DFT results

| Crystal | Case | Functional | Remark | Result |
|---|---|---|---|---|
| otherwise hydrogen-covered silicon (110) surface | reaction SiH2Cl2(g) → SiHCl2* + H* (dissociative adsorption) at two bonded surface atoms (bare Ge and bare Ge), in-plane supercell area 1.25 nm² | HSE06-D3(BJ)//r2SCAN+rVV10 with a ωB97M-V cluster correction | r2SCAN+rVV10 missed its lab check on barriers | forward reaction barrier from the adsorbed state 0.80 eV; TS energy vs. separated reactants 0.32 eV; reverse activation barrier E_a(rev) 2.28 eV; energetic span of the reaction path (largest rise from any state to a later one) 0.80 eV |
| amorphous Si3N4 surface with 4.3 F/nm² and 4.3 NH/nm² | etch step (*N)SiF3 + HF(g) + NH3(g) → *NH + NH3(g) + SiF4(g) (HF breaking the last Si-N back bond, with NH3 as the proton's relay; once the site has reacted with 2 HF), Si center with bond distances of 1.57, 1.58 and 1.58 Å to F and 1.67 Å to N before reaction, 1.67 Å bond cleaved, 1.16 nm² simulation cell | HSE06-D3(BJ)//r2SCAN+rVV10 | r2SCAN+rVV10 missed its lab check on barriers; its edge-sharing tetrahedra may be unusually reactive; one patch of a glass that a learned potential made; one site of one small amorphous model; the surface is metastable, as it has a lower form | ΔE‡ relative to the adsorbed reactants 0.64 eV; E_TS (relative to separated reactants) -0.60 eV; reverse activation barrier with respect to the adsorbed final state 0.40 eV; overall E_a (max. rise from any state to a later one, incl. desorption) 0.94 eV |